Simulation summary

| formula | symmetry | case | theory | remark | result |
|---|---|---|---|---|---|
| pristine MgO(100) after adsorption of 8.5 HBr/nm² | - | reaction HBr(g) → HBr(surface, split or whole), 1.41 nm² supercell | (RPA+rSE)@PBEsol//r2SCAN+rVV10 | not checked against measurements; a rebuilt layer, which a real surface needn't reach | avg. reaction energy, zero to current coverage -1.16 eV |
| free pair of neutral boron and rhenium atoms | - | head-on approach along the lowest potential curve found, at the stated c.m. energy | scalar-relativistic r2SCAN | not checked against measurements | apsis of the collision at 1000 eV 0.4168 Å; apsis of the collision at 3000 eV 0.2723 Å |
| single V atom on freestanding pristine monolayer 1T-ZrS2 | - | at the transition state for crossing the sheet | r2SCAN+rVV10 | - | deformation energy, E_def, of the 2D sheet 3.70 eV |
| silicon (100) surface (2×1) whose dimers each carry one hydrogen atom and one OH group, with all the groups on the same side of the row | - | surface O atom (bonded to H and Si; level with the surface's top heavy atom; one of 4 alike) | r2SCAN+rVV10 | - | d_O-H 0.96 Å; d_O-Si 1.67 Å |
| hydrogen transfer from adsorbed SiHCl3 to the Si-terminated (10-11) surface of hexagonal MoSi2 to form adsorbed SiCl3 | - | - | harmonic transition-state theory on rev-vdW-DF2 | this method missed its lab check on barriers; DFT didn't follow the whole path | log10 kf(200 °C) in s⁻¹ 9.0; log10 kf(300 °C) in s⁻¹ 9.5; log10 kf(400 °C) in s⁻¹ 9.9; log10 kb (s⁻¹ per site, unit coverages) at 300 °C 4.0; log₁₀ of the surface reaction probability per collision from the gas phase at 300 °C -3.2 |
| gaseous SeO2⁻ | - | doublet, anion of: selenium dioxide | ωB97X-D3(BJ) | - | harmonic vibrational frequency of mode 1 of 3 (ascending order) 350 cm-1; harmonic vibrational frequency of mode 2 of 3 (ascending order) 888 cm-1; harmonic vibrational frequency of mode 3 of 3 (ascending order) 896 cm-1 |
| reaction Ni(iPr-amd)2* → Ni(CH3CH(CH2)NC(CH3)NCH(CH3)CH3)(iPr-amd)* + H* on Al/Ni-terminated NiAl(110) precovered with 21.9 Ni per nm² | - | 1.64 nm² cell, iPr-amd: N,N'-diisopropylacetamidinate | rev-vdW-DF2 | this method missed its lab check on clean surfaces' barriers; the barrier may be far too high, as the path may not begin at the reactant's lowest pose; the clean surface was searched harder than the layer; it binds differently on the clean surface | ΔΔE_TS (covered − clean, each vs. gas phase) -1.71 eV |
| clean Ru(0001) | - | surface Ru atom (bonded to 9 Ru, and to F of the adsorbate; level with the adsorbate-free surface's top heavy atom; one of 7 alike) beside the adsorbed product of the step WF6 → WF5* + F*, coverage 0.99 × 10¹⁴ cm⁻² | r2SCAN+rVV10 | the product may have lower forms | min. Ru-Ru bond distance 2.56 Å; d_max(Ru–Ru) 2.79 Å; surface–adsorbate Ru–F bond length 2.18 Å |
| Si dangling bond (backed by two Si and one O) with added H near the interface of HfO2/SiO2 on Si(001) (model 2) | - | 0.6 Å into the silicon from its upper (001) interface with SiO2 (interface 1) | DFT-r2SCAN | one site in one model; shallow levels aren't counted; a lower structure may be missing | stable defect charge state q from VBM to CBM of Si 0.00 e |
| wet-etch step in which aqueous HF2⁻ breaks the Si-O bond of the SiO2 cluster model Si(OH)F2-OSiH3 | - | associative pathway, 3 additional explicit waters, etchant concentration 1 mol/L | ωB97M-V/SMD//B3LYP-D4 | this method missed its lab check | Gibbs free energy barrier at 25 °C (largest rise from the reactants or any preceding minimum) 31.4 kJ mol⁻¹; log10 k (Eyring, per bond, k in s⁻¹, 25 °C, 1 M etchant) 7.3 |
| surface reaction MoF6(ads) + Al(ads) → MoF5(ads) + AlF(ads) on Mo(111) | - | - | r2SCAN+rVV10//rev-vdW-DF2 | the same calculation in rev-vdW-DF2 missed its lab check; further bonds break past the saddle | activation energy relative to the separately adsorbed reactants 0.86 eV |
| gas-phase dissociative ionization e⁻ + Si(CH2tBu)F3 → SiF3 + CH2tBu⁺ (rearranged) + 2 e⁻ | - | - | r2SCAN-D4//ωB97X-D3(BJ) | not checked against measurements | 0 K thermochemical threshold energy 10.37 eV |
| freestanding (100)-oriented Hf0.5Zr0.5O2 thin film 6 cation layers thick, cut from the ferroelectric orthorhombic Pca2_1 phase | - | polarization along the c axis, alternating Hf/Zr layers, coverage of 2 HCl per 26 Å² on each surface | r2SCAN+rVV10 | not checked against measurements | surface stress f along the 5.04 Å cell axis (f > 0 for tension) -4.67 N/m; surface stress f⊥ (perpendicular to the 5.04 Å cell edge, positive for tension) -4.92 N/m; magnitude of the surface shear stress along the 5.04 Å cell edge 1.38 N/m |
| orthorhombic titanium disilicide (TiSi2) | Fddd | native Ti interstitial, cell axes in order of increasing length a, b, c | DFT-r2SCAN | not checked against measurements | saddle-point volume minus initial-state volume for a jump along b 3.3 Å3; attempt frequency for hops along the b axis (Vineyard theory) 52 THz; unstable-mode frequency (magnitude) at the saddle point for diffusion along the b axis 2.6 THz |
| gaseous Nb(O)Me | - | name: methyloxoniobium | ωB97M-V//ωB97X-D3(BJ) | - | multiplicity of the electronic ground state 3 |
| Ti atom occupying the N lattice site of a freestanding h-BN single layer | - | - | dielectric-dependent range-separated hybrid r2SCAN | - | q at EF = E_VBM + Eg/2 0.00 e; maximum stable defect charge q_max 2 e; smallest stable q (signed) -1 e |